First-principles data

With r²SCAN on r²SCAN+rVV10 geometries, we obtain for a surface Hf atom (bonded to 6 O and H; 1.6 Å below the adsorbate-free surface's top heavy atom) beside the adsorbed product of the step O-Hf(NMe2)3* → O-HfH(NMe2)2* + MeN=CH2 (earlier: Hf(NMe2)4 binds at O-H and loses NMe2 as HNMe2) on hydroxylated monoclinic HfO2(-111), with 2.3 terminal OH and 2.3 bridging OH per nm² (coverage 0.76 per nm²) (remark: the product may have lower forms) a Q_Bader of Hf (ground state) of 2.61 e and a Q_Bader of Hf (final state, incl. core-hole charge) of 2.73 e.
With r²SCAN, we obtain for a Hf atom (bonded to 7 O at 2.05 to 2.30 Å; 3.6 Å into the amorphous HfO2 from the electrode's outer plane) in a stack of TaN(001)/amorphous HfO2/TaN(001) (remark: one small model of the interface) a topological (Bader) charge of Hf in the ground state of 2.73 e.
Calculations on a Hf atom (bonded to 4 I, and to O of the surface) of intact adsorbed HfI4 on SiO2(0001) (α-quartz, 9.7 geminal silanols/nm²) (adsorption density 0.70 nm⁻²) with r²SCAN on r²SCAN+rVV10 geometries yield a Q_Bader of Hf (ground state) of 2.05 e, a Q_Bader of Hf (final state, incl. core-hole charge) of 1.81 e and an adsorbate Bader electron gain in the core-hole state (overstates charge transfer) of 0.12.
With r²SCAN, we obtain for a pair made of a F atom occupying an O lattice site and a F atom occupying an O lattice site (FO–FO) in ZrHfO4 (Pc) (polar orthorhombic structure, (001) planes alternately occupied by hafnium and zirconium, -2 charge state, first oxygen site having 2 Zr neighbors at 2.04–2.16 Å and 1 Hf at 2.13 Å, the second having 2 Zr at 2.03–2.16 Å and 1 Hf at 2.13 Å) a Bader atomic charge at a single Hf site (distance to defect centre: 3.8 Å) of 2.40 e, a Bader atomic charge at a single O site (distance to defect centre: 4.0 Å) of -1.35 e, a Bader atomic charge at a single Hf site (distance to defect centre: 4.4 Å) of 2.36 e, a Bader atomic charge at a single O site (distance to defect centre: 4.4 Å) of -1.34 e and a Bader atomic charge at a single Zr site (distance to defect centre: 4.9 Å) of 2.66 e.